Simulation summary

| formula | method | remark | valence band lineup (film measured from the substrate) [eV] | conduction band lineup (film measured from the substrate) [eV] |
|---|---|---|---|---|
| LaCuOS(102) (P4/nmm) with a Sr2Ta2O7(010) (Cmcm) overlayer | r2SCAN+rVV10 with HSE06 band edges | - | -3.22 | -1.72 |
| BP(110) (F-43m) with a BeO(11-20) (P63mc) overlayer | r2SCAN+rVV10 with HSE06 band edges | - | -4.06 | 3.58 |
| NdSe2(100) (P21/c) with a Ba2PbO4(001) (I4/mmm) overlayer | r2SCAN+rVV10 with HSE06 band edges | 4f levels left out | -2.96 | -1.00 |
| ZnSiO3(100) (C2/c) with a GeO2(101) (P42/mnm) overlayer | r2SCAN+rVV10 with HSE06 band edges | - | 0.38 | -1.42 |
| YNiBi(110) (F-43m) with a SiC(110) (F-43m) overlayer | r2SCAN+rVV10 with HSE06 band edges | - | -2.08 | -0.08 |
| InP(110) (F-43m) with a B2O3(01-11) (P3121) overlayer | r2SCAN+rVV10 with HSE06 band edges | - | -3.75 | 3.38 |
| AlInP2(100) (P-4m2) [zincblende (110)] with a Ga2AsP(100) (P-4m2) [zincblende (110)] overlayer | r2SCAN+rVV10 with dielectric-dependent hybrid r2SCAN band edges | not checked against measurements | 0.50 | -0.03 |
| SrO(100) (Fm-3m) with a RbLaSe2(11-20) (R-3m) overlayer | r2SCAN+rVV10 with HSE06 band edges | - | 1.20 | -0.70 |
| Al2O3(100) (C2/m) with a MoSe2(0001) (P63/mmc) overlayer | r2SCAN+rVV10 with HSE06 band edges | - | 2.48 | -2.76 |
| PbTiO3(100) (P4mm) with a Bi2Al4O9(001) (Pbam) overlayer | r2SCAN+rVV10 with HSE06 band edges | - | -0.10 | 0.90 |
| La2Zr2O7(110) (Fd-3m) with a Te(10-10) (P3121) overlayer | r2SCAN+rVV10 with HSE06 band edges | - | 2.04 | -3.09 |
| SrUO4(01-12) (R-3m) with a TeO2(110) (P41212) overlayer | r2SCAN+rVV10 with HSE06 band edges | - | 1.37 | 2.13 |
| LaGaO3(100) (Pnma) with a BaTiO3(110) (P4mm) overlayer | r2SCAN+rVV10 with HSE06 band edges | - | 0.17 | -2.05 |
| InAs(111)A (F-43m) with a NiTiO3(0001) (R-3) overlayer | r2SCAN+rVV10 with HSE06 band edges | - | -2.59 | 1.29 |
| BaCl2(100) (Pnma) with an Ag2O(100) (Pn-3m) overlayer | r2SCAN+rVV10 with HSE06 band edges | - | 2.08 | -3.14 |
| Pnma Ca2SiO4(100) on Fm-3m CaSe(100) | r2SCAN+rVV10 with HSE06 band edges | - | -2.36 | 0.72 |
| PbTi3O7(100) (P21/m) with a SrO(100) (Fm-3m) overlayer | r2SCAN+rVV10 with HSE06 band edges | - | -0.19 | 1.30 |
| ZnGeAs2(100) (I-42d) with a GaAs(100) (F-43m) overlayer, lattice match 2 | HSE06 | not checked against measurements | -0.10 | 0.19 |
| BaF2(111) (Fm-3m) with a CaCN2(01-12) (R-3m) overlayer | r2SCAN+rVV10 with HSE06 band edges | - | 3.70 | -0.28 |
| P63/mmc MoS2(0001) on P-4m2 AlInAs2(112) [zincblende (110)] | r2SCAN+rVV10 with HSE06 band edges | - | -0.29 | -0.24 |
| ZrO2(110) (P21/c) with a Mg2V2O7(001) (P-1) overlayer | r2SCAN+rVV10 with HSE06 band edges | - | -1.26 | -2.24 |
| Zn2SiO4(21-31) (R-3) with a TeO2(101) (P41212) overlayer | r2SCAN+rVV10 with HSE06 band edges | - | 0.48 | -0.24 |
| CuAlSe2(110) (I-42d) with a ZnSiAs2(110) (I-42d) overlayer | HSE06 | not checked against measurements | 0.54 | -0.07 |
| TiS2(0001) (P-3m1) with a CeO2(111) (Fm-3m) overlayer | r2SCAN+rVV10 with HSE06 band edges | - | -2.40 | 0.46 |